Computed values

Task: estimate the r2SCAN+rVV10 result for the (110) surface of MoCu (P4/mmm) (7.2 Å film).
Answer: work function 4.3 eV

Task: estimate the DFT-LDA result for Ge2Si2C (010) (#8) (5.4 Å film).
Answer: work function 5.2 eV

Q: What does HSE06 hybrid DFT give for a slab model of the (110) surface of RhMnZr2 (about 11 Å thick) (remark: doubtful)?
A: The work function is 4.0 eV.

Q: What does DFT (PBEsol) give for the (010) surface of TiCo6Al5 (Cmmm) (18.1 Å film)?
A: The work function is 5.0 eV.

As measured, ReO3 (Pm-3m) has a work function of 6.75 eV (polycrystalline thin film).
Q: What does vdW-DF-cx give for ReO3 (10-10) (#191) (12.3 Å film)?
A: The work function is 6.5 eV.

Task: estimate the TASK result for Zn2MgSr (11-20) (#166) (6.9 Å film).
Answer: work function 3.4 eV

Q: What does HISS give for CuCo5 (11-20) (#187) (4.9 Å film) (remark: doubtful: the run may have ended in a false, metastable or unconverged electronic or spin state)?
A: The work function is 4.3 eV.

Q: What does r2SCAN meta-GGA give for AlCuCoIr (110) (#216) (6.2 Å film)?
A: The work function is 4.9 eV.

Task: estimate the optB88-vdW result for GaAuZr (11-20) (#187) (6.5 Å film).
Answer: work function 4.6 eV

Q: What does PBEsol+D3(BJ) give for a slab model of the (10-10) surface of Ga2Ag2MgSr (about 12 Å thick)?
A: The work function is 4.2 eV.

Task: estimate the DFT-LDA result for a slab model of the (10-10) surface of Zn2RuSi (about 10 Å thick (on the ordered crystal's own axes)).
Answer: work function 4.2 eV

Q: What does r2SCAN meta-GGA give for the (11-20) surface of Mn4AlSnC2 (P-6m2) (7.3 Å film) (remark: not the ground state; doubtful)?
A: The work function is 4.2 eV.

Q: What does DFT (PBEsol) give for CoIr6Ru5 (001) (#71) (17.0 Å film)?
A: The work function is 5.4 eV.

Q: What does DFT (PBEsol) give for the (11-20) surface of Co2NiCu3 (P3m1) (3.7 Å film)?
A: The work function is 4.6 eV.

Task: estimate the r2SCAN meta-GGA result for Al2CuNi (110) (#225) (4.1 Å film) (remark: doubtful).
Answer: work function 4.8 eV

Task: estimate the DFT (PBEsol) result for TaTi2C2N (10-10) (#164) (10.6 Å film).
Answer: work function 4.0 eV

Task: estimate the DFT (PBEsol) result for NbHg2F6 (10-10) (#162) (13.0 Å film).
Answer: work function 6.5 eV

Q: What does DFT-LDA give for the Bi_{W} defect (next to 5 S and 1 Te) in a sheet of ordered WS1.5Te0.5 (1 in 12) (remark: doubtful)?
A: The work function is 5.6 eV.

Task: estimate the r2SCAN meta-GGA result for the (110) surface of Ca3Mg4La (P4/mmm) (8.3 Å film).
Answer: work function 3.2 eV

Task: estimate the DFT-LDA result for the (110) surface of V4W3Mn (P4/mmm) (6.4 Å film).
Answer: work function 4.7 eV

Task: estimate the BEEF-vdW result for the (110) surface of Ti5RhCo4 (P4/mmm) (8.3 Å film) (remark: doubtful).
Answer: work function 4.3 eV

Task: estimate the HSE06 hybrid DFT result for PtVNb6 (100) (#139) (9.1 Å film).
Answer: work function 4.5 eV

Task: estimate the HSE06 hybrid DFT result for Ir3Ta (0001) (#166) (17.8 Å film).
Answer: work function 5.6 eV

Task: estimate the HSE06 hybrid DFT result for GaNiPtRh (110) (#216) (4.2 Å film) (remark: doubtful).
Answer: work function 4.8 eV

Task: estimate the HSE06 hybrid DFT result for Bi2Ti6P (10-10) (#189) (18.8 Å film).
Answer: work function 4.0 eV

Task: estimate the HSE06 hybrid DFT result for HgAuS (001) (#12) (19.4 Å film).
Answer: work function 4.8 eV

Task: estimate the r2SCAN meta-GGA result for the (001) surface of RhSn4 (I41/acd) (5.8 Å film).
Answer: work function 4.3 eV

Task: estimate the HISS result for Al4Cu2Co (010) (#8) (4.1 Å film) (remark: doubtful).
Answer: work function 4.3 eV

Q: What does DFT (PBEsol) give for the neutral S_{Br} defect in a sheet of ZrSHBr (48-atom cell) (remark: doubtful)?
A: The work function is 6.6 eV.

Q: What does mBEEF give for MoV (311) (#227) (11.0 Å film)?
A: The work function is 3.7 eV.

Q: What does DFT-LDA give for InCu5 (10-10) (#189) (4.0 Å film)?
A: The work function is 4.5 eV.

Task: estimate the r2SCAN+rVV10 result for Mo3W4Ta4 (110) (#12) (8.9 Å film).
Answer: work function 4.7 eV